Calculated properties

Q: What does a mean-field microkinetic model on optB88-vdW//rev-vdW-DF2 (worse than guessing on published processes) give for thermal ALD of Pt on Pt(111) from Pt(MeCp)(CH3)3, then CH3CH2I, then H2 (doses: 10 Pa for 2 s then 100 Pa for 10 s then 100 Pa for 10 s, with 5 s purges) (remark: this model missed its lab check; the model has no sink for the precursor's carbon, so any that stays limits growth; no growth of Pt, with solid C favoured; that may be false, as this functional puts deposition too far uphill; a gap in growth may be false, as a full layer can jam in the model)?
A: The net Pt growth per cycle (300 °C) is 0.00 atoms/nm² and the net Pt growth per cycle (400 °C) is 0.00 atoms/nm².

Task: estimate the DFT (r2SCAN) result for interstitial O in HfZrO4 (Pc) (net spin 0 μB at charge +2 and 1 μB at charge +1, in a metastable form at charge +2) (remark: one charge is never the lowest (negative U); one charge would lose its carrier to a band).
Answer: mass-weighted displacement ΔQ between the charge states (+2/+1) 5.15 amu^½ Å and largest displacement of an atom between the charge states (+2/+1) 0.66 Å

Q: What does r2SCAN on HSE06 geometries give for the Cr_i defect in zinc-blende SiGe (an ordered alloy, charge +1, spin 5/2, about Td symmetry, nucleus: Si with 4 Ge at 2.40 Å, 4.62 Å from the atom with the most spin, mean of 12 alike)?
A: The net spin on the atom (in its Voronoi cell) is 0.008 electrons.

Q: What does RPBE at r2SCAN's lattice give for a nearest-neighbor As_N–B_Ga pair in GaN (charge +2, C1 symmetry, local vibrational mode: the highest of 8)?
A: The harmonic wavenumber is 942 cm-1.

Task: estimate the DFT (r2SCAN) result for interstitial P in Si2ON2 (Cmc21).
Answer: distance from the P atom to its nearest neighbour, Si (charge -3) 2.07 Å

Task: estimate the TASK result for Si on C's site near the interface of nitrided SiO2 on 4H-SiC(11-20) (5.3 Å into the 4H-SiC from interface 2, at a site bonded to 4 Si) (remark: one site in one model; one charge is only metastable; the same calculation in HSE06 missed its lab check).
Answer: transition level above valence band of 4H-SiC (+2/+1) -0.46 eV

Q: What does rev-vdW-DF2 give for Al(CH3)Cl2* on Al/Cu-terminated θ-CuAl2(101) (remark: this method missed its lab check on binding energies)?
A: The harmonic free energy of adsorption at 10 Pa (200 °C) is -0.12 eV, the harmonic free energy of adsorption at 10 Pa (300 °C) is 0.14 eV and the harmonic free energy of adsorption at 10 Pa (400 °C) is 0.39 eV.

Task: estimate the HSE06 on r2SCAN geometries result for an O atom (neighbours Ga at 1.87 Å (which has 4 O), Ga at 1.94 Å (4 O), Ga at 2.07 Å (5 O), In at 2.43 Å (6 O); 3.42 Å from the defect) at an O vacancy holding one H (charge +1; as H on metal; the missing O was bonded to 1 In, 1 Ga and 2 Zn; nearest metals Zn at 1.9 Å, Zn at 1.9 Å, In at 2.2 Å, Ga at 2.5 Å and Ga at 3.6 Å) in amorphous In-Ga-Zn oxide (In:Ga:Zn = 1:4:1) (remark: such values missed their lab check; a learned potential made the glass).
Answer: quadrupole coupling C_Q of ¹⁷O 2.48 MHz and field-gradient asymmetry η 0.76

Q: What does DFT-PBEsol give for HfO2 + 6.25 at.% Lu (cation basis), orthorhombic Pbca, antipolar, with 1.56% of O sites empty to balance the dopant charge (on a (111) polar-phase template at -2% epitaxial strain, in its own energetically favored orientation, one Hf30Lu2O63 quasirandom configuration) (remark: not checked against measurements)?
A: The energy relative to the polar Pca21 film is -14.2 meV per formula unit.

Task: estimate the r2SCAN on HSE06 geometries result for a nearest-neighbor Li_Al–Ti_Al pair in AlN (charge -2, spin 1/2, about Cs symmetry, nucleus: Ti with 4 N at 1.86 to 2.16 Å, part of the defect and with the most spin).
Answer: net spin on the atom (in its Voronoi cell) 0.858 electrons

Task: estimate the optB88-vdW on rev-vdW-DF2 geometries result for an ordered monolayer of the phosphonic acid C4H11O3P (R-PO(OH)2 → RPO3* + H2, R = butyl) on bare Ag(111) surface (3.47 molecules/nm², 1 per cell) (remark: this kind of calculation missed its lab check; such changes were mostly too negative; noisy by about 0.05 eV).
Answer: change in work function on coating 0.09 eV

Q: What does PBE0-D3(BJ) on r2SCAN+rVV10 geometries give for the reaction Si-O + H2S → Si-SH + H-O of one molecule with one Si-O bond in OSG network (SiCOH) of composition Si22C22O33H66 with as many CH3 groups as silicon atoms (one bond selected for low ETS, r = 1.64 Å, θ(Si–O–Si) = 127°, nearest neighbors of attacked Si: 3 O and 1 C, of leaving O: 2 Si) (remark: the same calculation in r2SCAN+rVV10 missed its lab check on reaction energies; the glass is a bond-switching model)?
A: The reaction energy (from the free gas and the empty glass, negative if favourable) is 0.44 eV.